{"compound": "hydroxylated monoclinic HfO2(001), with 7.6 bridging OH per nm², then modified (OH replaced by Cl: 0.9 per nm²)", "system": "recoil ejection of HfCl from the surface, outward normal recoil on the HfCl moiety as a whole, bridging ligands shared with neighbours included, surface coordination 5 Hf-O/1 Cl-Hf, Hf 1.80 Å down from the highest atom, 1.06 nm² surface cell, 0 K", "method": "PBEsol on r2SCAN geometries", "remark": "not checked against measurements", "unrelaxed removal energy of neutral HfCl (all atoms fixed) [eV]": 20.14}
{"compound": "initially clean Si(100)-p(2×2) (asymmetric dimers) with 5.1 HBr/nm² added", "system": "recoil ejection of H from the surface, primary knock-on atom H, 1.07 Å deeper than the outermost atom, 1 H–Si bond to the slab, directed along the normal toward vacuum, 1.18 nm² cell, 0 K", "method": "r2SCAN", "remark": "this method missed its lab check on differences between elements' cohesive energies", "rigid dissociation energy for loss of neutral H (no atoms relaxed) [eV]": 3.58}